First-principles data

HSE gives K3RbPd2H4 [Amm2] (remark: doubtful: it includes the strain energy of another functional's geometry) a ΔH_mix relative to Rb2PdH2 (I4/mmm) and K2PdH2 (I4/mmm) of 3.705 meV/atom.